Calculated properties

When Be on Ga's site next to a vacancy of N in wurtzite GaN [P63mc] (net spin 1 μB at charge +1 and 0 μB at charge 0) is calculated with DD-r2SCAN (remark: one charge is never the lowest (negative U); such values missed their lab check), the reorganisation energy λ for q = +1, starting at the q = 0 equilibrium geometry is 0.91 eV, the Huang–Rhys factor for lattice relaxation after the charge-state change 0 → +1, evaluated in charge state +1 is 37, the effective vibrational quantum ħΩ at charge +1 along the generalized coordinate Q between charge states +1 and 0 is 22 meV, the reorganisation energy λ for q = 0, starting at the q = +1 equilibrium geometry is 1.01 eV, the Huang–Rhys factor for lattice relaxation after the charge-state change +1 → 0, evaluated in charge state 0 is 36 and the effective vibrational quantum ħΩ at charge 0 along the generalized coordinate Q between charge states +1 and 0 is 25 meV.
When interstitial C in α-As2Te3 [C2/m] is calculated with HSE06 (remark: this charge state isn't settled), the C–As nearest-neighbour bond length for charge -2 is 1.94 Å.
We ran r2SCAN on Sc migration by the vacancy mechanism in RhAl [Pm-3m] (on Al's site, paired with a vacancy of Al) (remark: this method missed its lab check) and found that its diffusion activation energy at constant vacancy concentration is 2.23 eV.
We ran HSE06-D3(BJ)//r2SCAN+rVV10 on the reaction O-H* + SiMe3(NHSiMe3) → O-SiMe3* + SiMe3(NH2) (first ligand exchange) on hydroxylated monoclinic HfO2(-111) with 2.3×10¹⁴ cm⁻² terminal and 2.3×10¹⁴ cm⁻² bridging OH groups (A = 1.31 nm² per surface cell) (remark: not checked against measurements; a more strongly bound state lies off this path) and found that its ΔE_ads before reaction (negative if bound) is -1.33 eV.
When the decomposition of chemisorbed or physisorbed SiHI to surface-bound SiI and H on Si/Ti-terminated Ti5Si3(0001) is calculated with r2SCAN+rVV10//rev-vdW-DF2 (remark: the same calculation in rev-vdW-DF2 missed its lab check; run without spin, with rev-vdW-DF2's change with spin added; the program warned about an electronic state), the reaction barrier measured from the adsorbed reactant is 0.98 eV.
We ran r2SCAN ΔSCF on r2SCAN+rVV10 geometries on an F atom (bonded to Al of the surface; one of 2 alike) of reacted MoF6 (split into F4Mo (on Al) and 2 × F (on Al)) on bare Al(111) (coverage 0.91 per nm²) (remark: not checked against measurements; other products may be lower) and found that its BE(F 1s) + Φ(adsorbate-free surface) − BE(F 1s, F bonded to Mo in MoF6 gas) is -5.38 eV, its F 1s BE shift, initial-state part (adsorbate-free surface WF added, reference: F bonded to Mo in gas-phase MoF6) is -3.57 eV and its F 1s BE shift due to final-state effects, referenced to F bound to Mo in MoF6 vapor (WF of the adsorbate-free surface added to the BE) is -1.81 eV.
We ran PBEsol on a kink in the A step (close-packed, with a square microfacet) on the (111) surface of Pt [Fm-3m] (unreconstructed, from the vicinal (659) surface with kinks 9.7 Å apart and terraces 9.1 Å wide) and found that its kink relaxation energy (unrelaxed minus relaxed) is 133 meV and its excess broken bonds per kink over a straight step (bond length ≤ 3.32 Å) is 1.
When an O atom (bonded to 3 In and 1 Zn; 3.23 Å from the defect) at an O vacancy with one H 2.3 Å away (charge -1; as H on metal; the missing O was bonded to 2 In and 2 Zn; the metals nearest to the vacant site are Zn at 1.6 Å, In at 1.8 Å, Zn at 1.9 Å, In at 2.3 Å and Ga at 3.4 Å) in non-crystalline InGaZnO4 formed by cooling at 270 kelvin per picosecond is calculated with HSE06 on r2SCAN geometries (remark: such values missed their lab check; a learned potential made the glass; it may ionize in a larger cell; metals trap two of the electrons, and in HSE06 such forms are almost never as stable as charge +1), the NQCC C_Q for ¹⁷O is -2.22 MHz.
We ran RPBE//rev-vdW-DF2 on SiH3Cl adsorbed on Si-terminated Mo3Si(110) precovered with 3.0 CO per nm² (1.35 nm² cell) (remark: the same calculation in rev-vdW-DF2 missed its lab check on clean surfaces) and found that its adsorption energy ΔE_ads (exothermic negative) is -0.78 eV and its adsorption energy difference from the bare surface (positive if weaker) is 0.11 eV.
We ran HSE06 on F on O's site next to Hf on Y's site in cubic Y2O3 [Ia-3] (in its lowest form at each charge) (remark: the supercell may bias an open shell's anisotropy; not checked against measurements) and found that its ΔE^f (q = -1, EF = Ev, hydrostatic, ΔV/V0 = -1.5%) is 44 meV, its ΔE^f (q = -1, EF = Ev, hydrostatic, ΔV/V0 = +1.5%) is -49 meV, its change in defect formation energy at -2% biaxial strain in the (001) plane, most favorable orientation, charge state -1, Fermi level at the VBM is 15 meV, its change in defect formation energy at +2% biaxial strain in the (001) plane, most favorable orientation, charge state -1, Fermi level at the VBM is -156 meV, its strain-induced shift in formation energy for the lowest-energy defect orientation, uniaxial stress along [110], -1% strain, q = -1, EF = E_VBM is -35 meV and its strain-induced shift in formation energy for the lowest-energy defect orientation, uniaxial stress along [110], +1% strain, q = -1, EF = E_VBM is -57 meV.
We ran LAK on r2SCAN geometries on an O atom (bonded to 3 In and 1 Zn; 2.80 Å from the defect) at interstitial H (charge +1; as a hydroxyl; nearest metals Zn at 2.4 Å, Zn at 2.5 Å, Zn at 2.5 Å, In at 2.8 Å and Zn at 2.9 Å) in In-Zn-O in the amorphous phase (In:Zn at. ratio 2:1) (remark: such values missed their lab check; a learned potential made the glass; the sign means little, as η is near 1) and found that its NQCC C_Q for ¹⁷O is -2.78 MHz.
When the reaction TaH3Cp2(g) + 2 SiCl4(g) + 25/6 H2(g) → TaSi2(s) + 10/3 CH3CCH(g) + 8 HCl(g) is calculated with ωB97M(2) with measured sublimation enthalpies and rev-vdW-DF2's formation energy of the solid (remark: the same calculation in ωB97M-V missed its lab check), the ΔHr at 298 K is 9.88 eV.
When an O vacancy near the interface of amorphous Al2O3 on amorphous SiO2 (0.5 Å into the amorphous Al2O3 from interface 2) is calculated with HSE06 (remark: one site in one model; shallow levels aren't counted; includes a wider rearrangement of the stack; a lower structure may be missing), the most stable defect charge state with the Fermi energy at the amorphous Al2O3 valence-band edge is 2 e and the charge state of lowest formation energy at the conduction band minimum of amorphous Al2O3 is 0.00 e.
When wurtzite ZnO with S on 4.17% of the anion sites (stress-free, Zn48O46S2 cell, lowest unconstrained path found for polarization reversal in 48 formula units) is calculated with r2SCAN+rVV10, the average volume per cation in the transition-state structure is 24.49 Å^3, the (c/a)_TS is 1.624 and the computed band-gap energy (at the transition state) is 1.21 eV.
When platinum replacing tin in rutile SnO2 [P42/mnm] (spin magnetic moments of 1 and 0 μB in charge states +1 and 0, respectively) is calculated with HSE06 (remark: such barriers missed their lab check, and real ones can be far lower), the classical electron capture barrier at charge +1 from the configuration coordinate diagram is 0.52 eV, the non-radiative electron-capture barrier by Marcus theory, starting from charge state +1 is 0.64 eV, the classical hole-capture energy barrier from the crossing of the configuration-coordinate curves, initial charge 0 is 0.01 eV and the Marcus hole-capture barrier, q = 0 is 0.00 eV.
When the etch step COF2(g) → COF (on 1 Ge) + F (on 1 Ge) (COF2 breaking its C-F bond) on buckled-dimer p(2×2) phase of the pristine Ge(100) surface (simulation cell of 1.28 nm²) is calculated with r2SCAN+rVV10 (remark: not checked against measurements; the adsorbed state is a chemically bound adduct; the path starts from an adduct), the energy of adsorption before reaction (negative = favourable) is -0.57 eV.
When the band of the Si-O stretch of OH bonded to Si (mixed with the bend of OH bonded to Si; motion of the slab's own bonds; the lower in wavenumber of 2 such; 2 modes per cell) at the reacting site before the step O-SiMe3* + SiH2Cl2 → O-SiH2Cl* + SiMe3Cl (earlier: SiMe3(NMe2) binds at O-H and loses NMe2 as HNMe2) on α-cristobalite SiO2(101) with a single-silanol density of 4.9 nm⁻² (in-plane cell area of 1.6 nm²) is calculated with PBEsol (remark: not checked against measurements), the IR intensity per cell from the dynamic dipole normal to the surface is 160 km/mol.
We ran HISS on Bi on Al's site in alpha-Al2O3 [R-3c] (net spin 0 μB at charge 0 and 1 μB at charge -1) (remark: such values missed their lab check) and found that its reorganisation energy λ for q = 0, starting at the q = -1 equilibrium geometry is 1.63 eV, its Huang–Rhys factor for lattice relaxation after the charge-state change -1 → 0, evaluated in charge state 0 is 47, its effective vibrational quantum ħΩ at charge 0 along the generalized coordinate Q between charge states 0 and -1 is 29 meV, its reorganisation energy λ for q = -1, starting at the q = 0 equilibrium geometry is 1.71 eV, its Huang–Rhys factor for lattice relaxation after the charge-state change 0 → -1, evaluated in charge state -1 is 54 and its effective vibrational quantum ħΩ at charge -1 along the generalized coordinate Q between charge states 0 and -1 is 26 meV.
When gaseous PdCpH⁺ (doublet, rearranged, cation of: (cyclopentadienyl)hydridopalladium) is calculated with ωB97X-D3(BJ), the zero-point vibrational energy (ZPVE) is 2.586 eV.
We ran HISS on an unbroken Si-O bond near the SiO2-on-Si(001) interface (0.7 Å into the amorphous SiO2 from interface 1, total charge 0, reaction: Si-O + NH3 → Si-NH2 + H-O) (remark: one path at one site in one model; the bonds that change differ from those named; not checked against measurements) and found that its forward energy barrier is 2.54 eV, its back-reaction barrier, Eb,rev is 0.69 eV and its ΔE_rxn is 1.85 eV.
When N replacing O, with added H, close to the interface of the a-SiO2/a-InGaZnO4 heterostructure, model no. 2 (a-SiO2 side of interface 1, d = 1.8 Å) is calculated with HISS (remark: one site in one model; the passivant doesn't stay bonded at the defect; includes a wider rearrangement of the stack; an unsure charge correction; not checked against measurements), the binding energy of H relative to a free H atom (positive if bound), Fermi level at the VBM of amorphous InGaZnO4 is 6.97 eV.
We ran LC-ωPBE-D3(BJ)/SMD//B3LYP-D4 on the aqueous cleavage of the Si-N bond of Si(NHSiH3)F2-NHSiH3 (a cluster model of silicon nitride) by H3PO4 with H3O⁺ (3 further explicit waters, etchant at 1 mol/L, its parts already together, an alternative to the lowest path found, associative path) (remark: this method missed its lab check; ωB97M-V's Si-N barriers are far below those from measured etch rates) and found that its effective activation Gibbs energy at 25 °C (maximum rise above the lowest preceding minimum, reactants included) is 63.2 kJ mol⁻¹.
We ran harmonic transition-state theory on rev-vdW-DF2 on the reaction Hf(CH3O)(MeCp)2(NH2)* → Hf(CH3O)(MeCp)2(NH)* + H* on Hf/N-terminated HfN(100) (remark: this method missed its lab check on barriers) and found that its log10(kf/s⁻¹) at 200 °C is 0.6, its log10(kf/s⁻¹) at 300 °C is 2.7, its log10(kf/s⁻¹) at 400 °C is 4.2 and its base-10 logarithm of the per-site reverse rate constant in s⁻¹ at 300 °C and unit coverages is 1.4.
We ran binary-encounter-Bethe (BEB) theory on G0W0 levels//ωB97X-D3(BJ) on gaseous ZnMeBr (name: bromo(methyl)zinc) (remark: not checked against measurements) and found that its total EI cross section (12 eV) is 0.557 Å², its total EI cross section (15 eV) is 1.99 Å², its total EI cross section (20 eV) is 4.38 Å², its total EI cross section (30 eV) is 7.58 Å², its total EI cross section (50 eV) is 10.0 Å² and its total EI cross section (70 eV) is 10.4 Å².